Computed values

* Lu$_7$ZrNiCuGe$_6$ (P$\bar{1}$, #2): r2SCAN G 57 GPa, elastic modulus (E) 143 GPa
* MoBe$_2$ (I4/mmm, #139): r2SCAN G 74 GPa, elastic modulus (E) 195 GPa
* Cu$_2$PtI$_3$ (Imm2, #44): r2SCAN G 14 GPa, elastic modulus (E) 38 GPa
* ScB$_2$C$_2$ (Pbam, #55): r2SCAN G 160 GPa, elastic modulus (E) 379 GPa
* BeAl$_4$B$_2$O$_{10}$ (Pc, #7): r2SCAN G 137 GPa, elastic modulus (E) 332 GPa
* CsSc$_3$Te$_4$ (P$\bar{3}$m1, #164): r2SCAN G 23 GPa, elastic modulus (E) 59 GPa
* ZnBeSe$_2$ (P$\bar{4}$m2, #115): r²SCAN+rVV10 G 40 GPa, elastic modulus (E) 102 GPa
* Zr$_4$Fe$_6$AlSi (P$\bar{3}$m1, #164): r2SCAN G 89 GPa, elastic modulus (E) 220 GPa
* Zr3O3N2 (Cmc21): r2SCAN G 75 GPa, elastic modulus (E) 200 GPa
* Na$_{11}$Zr$_{24}$N$_{36}$ (Pmmm, #47): r2SCAN G 118 GPa, elastic modulus (E) 290 GPa
* La$_2$O$_3$ (lanthana) (P2$_1$/m, #11): r2SCAN G 22 GPa, elastic modulus (E) 59 GPa
* Ru$_2$O$_5$ (P4$_2$/mnm, #136): r2SCAN G 24 GPa, elastic modulus (E) 63 GPa
* MgSiB$_2$ (P4$_2$/mmc, #131): r2SCAN G 81 GPa, elastic modulus (E) 201 GPa
* Cu$_3$Ni$_{16}$O$_{19}$ (R3, #146): r²SCAN+U G 85 GPa, elastic modulus (E) 225 GPa
* BeAs$_2$O$_6$ (C2, #5): r2SCAN G 37 GPa, elastic modulus (E) 90 GPa
* Na$_3$HI$_2$ (C2/c, #15): r²SCAN+rVV10 G 9 GPa, elastic modulus (E) 23 GPa
* ZrPH (P4/nmm, #129): r2SCAN G 50 GPa, elastic modulus (E) 132 GPa
* La$_2$Si (I4/mcm, #140): r2SCAN G 27 GPa, elastic modulus (E) 68 GPa
* YTh$_2$ (P6/mmm, #191): r2SCAN G 28 GPa, elastic modulus (E) 72 GPa
* TaW$_2$MoTcO$_{15}$ (P$\bar{1}$, #2): r2SCAN G 21 GPa, elastic modulus (E) 48 GPa
* Ba$_9$W$_7$O$_{27}$ (R$\bar{3}$m, #166): r2SCAN G 70 GPa, elastic modulus (E) 179 GPa
* Sr3CaHfO6 (R-3c): r2SCAN G 57 GPa, elastic modulus (E) 145 GPa
* SiC (silicon carbide) (Cmc2$_1$, #36): r2SCAN G 152 GPa, elastic modulus (E) 363 GPa [experimental value: SiC (6H, P63mc): Young's modulus = 470 GPa (single crystal, 298 K, indentation on basal plane; platelets with minor 4H, indentation elastic recovery); SiC (phase not stated): shear modulus = 168 GPa (298 K)]
* KVTe$_2$ (C2/m, #12): r²SCAN+rVV10 G 21 GPa, elastic modulus (E) 53 GPa
* MnAuTe4 (P2/m): PBEsol G 23 GPa, elastic modulus (E) 58 GPa
* NbPt$_3$ (I4/mmm, #139): r²SCAN+rVV10 G 118 GPa, elastic modulus (E) 310 GPa
* Ba$_8$Hf$_3$Sb$_4$O$_{24}$ (Pm$\bar{3}$m, #221): r2SCAN G 91 GPa, elastic modulus (E) 224 GPa
* Zr$_2$O$_3$Se (P2$_1$, #4): r2SCAN G 46 GPa, elastic modulus (E) 123 GPa
* tulameenite (FePt$_2$Cu): r2SCAN G 87 GPa, elastic modulus (E) 232 GPa
* ordered Ga$_{0.25}$Al$_{0.75}$Sb (P$\bar{4}$3m, #215): r²SCAN+rVV10 G 33 GPa, elastic modulus (E) 82 GPa
* TlMoO$_3$ (Pm$\bar{3}$m, #221): r²SCAN+rVV10 G 112 GPa, elastic modulus (E) 287 GPa
* Sr$_{26}$Zn$_{12}$HfO$_{40}$ (Cm, #8): r2SCAN G 42 GPa, elastic modulus (E) 109 GPa